* Y₂S₃ (C2/m): r²SCAN net magnetic moment 0.0 μB/atom